Calculated properties

Au-Cu compound Au₅Cu₂ (space group No. 15) by HSE06 (remark: doubtful: it includes the strain energy of another functional's geometry) -> formation energy from the elements -0.03 eV/atom
Rh-Al-Cu compound RhAl₂Cu₂ (space group No. 83) by LDA -> formation energy from the elements -0.44 eV/atom
Zn2CdHgTe2Se2 (space group C2) by PBEsol -> formation energy from the elements -0.41 eV/atom
Au-Al compound Au₄Al (space group No. 65) by r2SCAN -> formation energy from the elements -0.19 eV/atom
Zr₃TaN₂ (zirconium tantalum nitride) (space group No. 63) by PBEsol -> formation energy from the elements -1.27 eV/atom
Lu3In3Te5Se (space group Cm) by PET-OMAD-S (machine-learned potential) -> formation energy from the elements -0.81 eV/atom
Y8CoAu2 (space group C2/m) by r2SCAN -> formation energy from the elements -0.38 eV/atom
TiWRu₃Co₂Ni (space group No. 24) by r2SCAN -> formation energy from the elements -0.12 eV/atom
V2NbTa2C5 (space group I4/mmm) by r²SCAN+SOC -> formation energy from the elements -0.63 eV/atom
Sr-Ir-Zn compound SrIrZn₂ (space group No. 194) by r²SCAN+D3(BJ) (remark: doubtful: it includes the strain energy of another functional's geometry) -> formation energy from the elements -0.31 eV/atom
BaVNiAsP (space group C2221) by optB88-vdW (remark: doubtful: it includes the strain energy of another functional's geometry) -> formation energy from the elements -0.87 eV/atom
breyite (calcium metasilicate) by HSE06 -> formation energy from the elements -3.16 eV/atom [experiment: formation enthalpy = -1630 kJ/mol (wollastonite, 298 K, derived from reaction equilibria, phase equilibrium experiments)]
Ti-Cu compound TiCu₂ (space group No. 63) by PBEsol -> formation energy from the elements -0.13 eV/atom
Cr₂Ti₃Hf₂N₇ (chromium titanium hafnium nitride) (space group No. 160) by PBEsol -> formation energy from the elements -1.49 eV/atom
Cr3Pd7 (space group C2/m) by r2SCAN (remark: not the ground state) -> formation energy from the elements -0.12 eV/atom
Ta₄CoSi (tantalum cobalt silicide) (space group No. 124) by SevenNet-l3i5 (machine-learned potential) -> formation energy from the elements -0.40 eV/atom
Pd-Bi compound Pd₃Bi (space group No. 51) by MACE-MPA-0 (machine-learned potential) -> formation energy from the elements -0.27 eV/atom
BaTeSe₂ (space group No. 15) by PET-OMat-S (machine-learned potential) -> formation energy from the elements -1.01 eV/atom
Ti₂Ru₆C (titanium ruthenium carbide) (space group No. 225) by vdW-DF-cx (remark: doubtful: it includes the strain energy of another functional's geometry) -> formation energy from the elements -0.27 eV/atom
Ca-Hf-Ni compound CaHfNi₂ (space group No. 123) by PET-OMat-S (machine-learned potential) -> formation energy from the elements -0.32 eV/atom
tetragonal perovskite strontium hafnate by MS-B86bl -> formation energy from the elements -3.29 eV/atom [experiment: SrHfO3 (Pnma): formation enthalpy = -426.26 kcal/mol, or -3.6969 eV/atom (298 K)]
MgTa₂Se₃S (space group No. 31) by PET-MAD-S 1.6+D3(BJ) (machine-learned potential) -> formation energy from the elements -1.16 eV/atom
Sc₅AlN₆ (scandium aluminum nitride) (space group No. 65) by PET-OMAD-S (machine-learned potential) -> formation energy from the elements -1.91 eV/atom
YScAlInN₄ (space group No. 10) by BLYP (remark: doubtful: it includes the strain energy of another functional's geometry) -> formation energy from the elements -0.97 eV/atom